Simulation summary

Formula  Space group  System  Functional  Remark  Result
alpha-Al₂O₃  -  Auᵢ, N↑ − N↓ equivalent to 1 μB at q = +2 and 0 μB at q = +1  DD-r²SCAN  the same atoms are lower as another defect; it has rearranged away from the named sites; from an extrapolated curve; such barriers missed their lab check, and real ones can be far lower  classical barrier for hole capture at charge state +1 (configuration-coordinate diagram) 1.82 eV
the reaction CHOH* → COH* + H* on Mo(321)  -  -  optB88-vdW//rev-vdW-DF2  not checked against measurements  energy of reaction with all species adsorbed separately -0.70 eV
Si(100)-2×1 with the dangling bond of every dimer atom saturated by one Cl  -  etch step (*Si)2(*SiCl)SiCl + Br2(g) → (*Si)2SiBrCl + *SiBrCl (Br2 breaking the Si-Si dimer bond), 1.18 nm² surface cell  r²SCAN+rVV10  its k-points omit Γ, so the gap may be too wide  slab HOMO energy vs. vacuum before the reaction step -6.21 eV; lowest unoccupied level of the slab relative to the vacuum level before reaction -4.71 eV
rutile cell of 8 TiO₂ formula units with substitution of 2 Sc for Ti and 2 Cl for O  -  lowest arrangement found, stress-free, space group Imma  GGA-PBEsol  not checked against measurements; its symmetry isn't settled  min. optical phonon freq. at Γ (24 atoms/cell, no NAC) 13 cm⁻¹; Gamma-point frequency of the top optical branch (24-atom cell, nonanalytic term omitted) 763 cm⁻¹
adsorbed IrH(PF₃)₄ on Ir(111) with preadsorbed P at 5.0 atoms/nm²  -  surface cell area 1.61 nm²  rev-vdW-DF2  -  adsorbate net charge from Bader charge analysis -0.06 e; ΔΦ_ads -0.01 eV; highest-frequency harmonic mode of the adsorbate 2063 cm⁻¹
NiLaPO  P4/nmm, No. 129  at the r2SCAN equilibrium geometry  r²SCAN + SOC + Boltzmann transport with a constant mean free path  the same calculation in r2SCAN missed its lab check; so anisotropic that a polycrystal's value can lie far from the mean; numerically unsure, as it hardly conducts in one direction  apparent carrier conc. n_Hall at 295 K (from magnitude of avg. RH) 15.7 ×10²² cm⁻³
substitutional S on Ni sites at the Σ11 (113)[11̄0] symmetric tilt grain boundary of fluorite-type NiSi₂  -  Γ = 1/0.72 atoms/nm²  r²SCAN  not checked against measurements  Δ(2γ_int) per solute atom in the Rice-Wang model, solute in the as-cleaved position (negative = embrittling) -2.07 eV; areal change in separation energy caused by the solute, with no solute rearrangement to other sites on the fracture surface -0.46 J/m2; surface binding energy of the solute with respect to a substitutional site in bulk NiSi₂, solute left in place on cleavage, negative for binding -4.05 eV
the first transition state in the aqueous oxidation of the Ge-Ge bond of Ge(OH)3-GeH3 (a cluster model of germanium) by HO2⁻  -  3 further explicit waters, etchant at 1 mol/L, multistep oxidation; at this point: Ge-O forms  ωB97M-V/SMD//B3LYP-D4  -  Wiberg index of the scissile Ge–Ge bond to the leaving group 0.90; IAO charge on the central Ge atom 1.35 e; IAO atomic charge on the departing Ge atom 0.24 e; Wiberg index for the partially formed Ge-O bond 0.10